Relaxed structures from a DFT study of the aqueous oxidation of the Si-Si bond of SiH(OSiH3)(SiH3)-SiH3 (a cluster model of silicon's native oxide) by ClO⁻; 3 further explicit waters

They can include metastable forms and fragments. Learned potentials proposed many of the starting structures.

The reactants' complex (1 Cl, 16 H, 5 O and 4 Si atoms, charge -1, singlet), relaxed in B3LYP-D4 in a continuum of water:
26
pbc="F F F"
Si -1.164 1.751 -2.337
O 0.152 1.387 -1.403
Si 1.52 0.436 -1.436
Si 2.679 0.615 0.6
Si 1.037 -1.819 -1.923
O -1.343 -0.553 1.479
Cl -2.074 -0.904 -0.014
O 0.125 -2.621 2.272
O -3.211 -0.39 3.362
O -0.528 1.992 1.38
H -1.677 0.536 -3.011
H -0.762 2.742 -3.367
H -2.198 2.338 -1.459
H 2.404 0.949 -2.522
H 1.974 -0.084 1.702
H 4.004 -0.035 0.404
H 2.901 2.035 0.981
H 0.721 -2.597 -0.7
H -0.088 -1.947 -2.886
H 2.254 -2.413 -2.544
H -0.418 -1.847 1.943
H 0.765 -2.787 1.563
H -2.525 -0.437 2.633
H -3.475 0.54 3.392
H -0.239 2.07 0.456
H -0.835 1.043 1.436

The products' complex (1 Cl, 16 H, 5 O and 4 Si atoms, charge -1, singlet), relaxed in B3LYP-D4 in a continuum of water:
26
pbc="F F F"
Si 0.96 0.12 -2.418
O -0.09 0.576 -1.214
Si -0.068 1.176 0.322
Si 0.983 3.279 0.341
Si 2.253 -0.185 1.926
O 0.747 0.114 1.292
Cl -0.705 -3.42 -1.32
O -2.578 -0.95 -1.683
O -0.932 -2.273 1.578
O -3.485 -1.214 0.988
H 1.64 1.331 -2.939
H 0.168 -0.519 -3.488
H 1.971 -0.815 -1.874
H -1.47 1.196 0.783
H 2.321 3.188 -0.3
H 0.151 4.249 -0.418
H 1.146 3.765 1.735
H 3.073 1.045 1.817
H 2.085 -0.572 3.343
H 2.883 -1.287 1.164
H -2.032 -1.773 -1.629
H -1.913 -0.243 -1.601
H -0.813 -2.667 0.678
H -0.369 -1.478 1.565
H -2.636 -1.585 1.317
H -3.29 -1.058 0.038

An intermediate (1 Cl, 16 H, 5 O and 4 Si atoms, charge -1, singlet), relaxed in B3LYP-D4 in a continuum of water:
26
pbc="F F F"
Si 0.517 -0.987 3.151
O 0.408 -0.38 1.637
Si -0.358 -1.059 0.135
Si -2.009 0.62 0.234
Si 1.747 -1.147 -0.955
O -0.912 -1.721 -1.577
Cl -2.477 -2.436 -1.7
O 1.016 2.382 -1.806
O 1.445 2.069 0.997
O -0.749 0.574 -3.111
H 1.223 -0.002 4.011
H 1.275 -2.268 3.173
H -0.827 -1.25 3.735
H -0.784 -2.335 0.786
H -1.409 1.981 0.308
H -2.788 0.448 1.497
H -2.996 0.646 -0.88
H 1.751 -0.969 -2.431
H 2.304 -2.509 -0.694
H 2.726 -0.18 -0.39
H 0.367 1.736 -2.158
H 1.081 2.22 -0.841
H 1.083 1.194 1.283
H 0.875 2.722 1.43
H -1.644 0.931 -3.204
H -0.863 -0.281 -2.631

An intermediate (1 Cl, 16 H, 5 O and 4 Si atoms, charge -1, singlet), relaxed in B3LYP-D4 in a continuum of water:
26
pbc="F F F"
Si -1.909 -0.12 -1.59
O -1.512 -0.079 0.018
Si -0.8 1.033 1.059
Si 0.399 -0.157 2.699
Si 0.566 2.739 0.16
O 0.47 1.592 -1.367
Cl 1.052 2.145 -2.914
O 0.873 -3.084 -0.831
O 2.033 -0.618 -0.993
O -1.331 -2.82 0.837
H -0.824 -0.687 -2.418
H -3.077 -1.034 -1.683
H -2.317 1.213 -2.087
H -1.922 1.731 1.756
H 1.103 0.812 3.583
H -0.468 -1.006 3.561
H 1.427 -1.032 2.075
H 2.061 2.689 0.145
H 0.468 3.412 1.566
H -0.01 3.889 -0.601
H 1.264 -2.177 -0.908
H 0.586 -3.309 -1.729
H 1.447 0.173 -1.112
H 2.506 -0.453 -0.164
H -1.541 -1.881 0.678
H -0.546 -2.97 0.26
